{"formula": "tetragonal RuV", "sg": "No. 123", "xc": "HISS+SOC", "computed bandgap [eV]": 0.0, "expt.": "RuV (CsCl type, Pm-3m): band gap = 0 eV (a metal, no gap)"}
{"formula": "monoclinic ordered PbGe0.5Si0.5O4", "sg": "No. 12", "case": "on the lattice of Sn2GeSiO8", "xc": "B3PW91", "remark": "doubtful: a control may not isolate what it is meant to, or may not be quite as described", "computed bandgap [eV]": 2.7}
{"formula": "CaRhZn5", "sg": "P4/mmm", "xc": "DFT (LDA)", "computed bandgap [eV]": 0.0}
{"formula": "cubic SnAgPd2", "sg": "No. 225", "xc": "v2-sregTM", "computed bandgap [eV]": 0.0}
{"formula": "tetragonal Ga3Rh2Ni", "sg": "No. 123", "case": "on the lattice of IrRh2Ga3", "xc": "DFT-HSE06", "computed bandgap [eV]": 0.0}
{"formula": "orthorhombic BiSbS2O2", "sg": "No. 63", "xc": "r²SCANh", "computed bandgap [eV]": 0.8}
{"formula": "cubic GaAgFr2F6", "sg": "No. 225", "case": "+1.5% biaxial strain in the (111) plane, other dimensions held", "xc": "r²SCAN+D3(BJ)-ATM", "computed bandgap [eV]": 3.4}
{"formula": "In2AlGaS4", "sg": "P1", "xc": "MGGAC", "computed bandgap [eV]": 0.9}
{"formula": "rhombohedral Bi2YLa", "sg": "No. 166", "case": "+0.5% biaxial strain in the (10-10) plane", "xc": "r²SCAN+SOC", "computed bandgap [eV]": 0.0}
{"formula": "orthorhombic lutetium niobate", "sg": "No. 50", "xc": "DFT-HSE06", "computed bandgap [eV]": 5.3}
{"formula": "rhombohedral CdB2PbO6", "sg": "No. 148", "case": "-1.2% biaxial strain in the (10-10) plane", "xc": "DFT-HSE06", "computed bandgap [eV]": 2.9}
{"formula": "rhombohedral barium titanate", "sg": "No. 160", "xc": "DFT-HSE06", "computed bandgap [eV]": 3.9, "expt.": "BaTiO3 (tetragonal, P4mm): band gap = 3.2 eV (approximate)"}